First-principles data

## thermal ALD of ruthenium on Ru(0001) with ruthenocene as the precursor and N2H4 as the co-reactant, doses: 10 Pa for 2 s then 100 Pa for 10 s, with 5 s purges
a mean-field microkinetic model on r2SCAN+rVV10//rev-vdW-DF2 (worse than guessing on published processes) results
remark: this model missed its lab check; the model has no sink for the precursor's carbon, so any that stays limits growth; no growth of Ru, with solid C favoured; that may be false, as this functional puts deposition too far uphill
net Ru growth per cycle (100 °C): 0.00 atoms/nm²
net Ru growth per cycle (200 °C): 0.00 atoms/nm²
net Ru growth per cycle (300 °C): 0.00 atoms/nm²
net Ru growth per cycle (400 °C): 0.00 atoms/nm²